Calculated properties

bare W(110), O atom (in CH3O2S; bonded to S, and to W of the surface; one of 2 alike) of reacted MeSO3H (split into CH3O2S (on W) and OH (on W)), coverage 0.88 per nm² by RPBE ΔSCF on r2SCAN+rVV10 geometries (remark: not checked against measurements; other products may be lower) => core-level O 1s binding-energy shift (relative to O bonded to S in gaseous MeSO3H, after adding the adsorbate-free surface's work function) -2.32 eV
bare Ru(0001), C atom (bonded to 2 H, C and S) of intact adsorbed HexSH, coverage 0.99 per nm² by PBEsol ΔSCF on r2SCAN+rVV10 geometries (remark: its lab check passed, but had no case like this; at best metastable, as a reacted form is lower) => C 1s XPS peak position on a Fermi-referenced binding-energy scale calibrated with one measured line 284.92 eV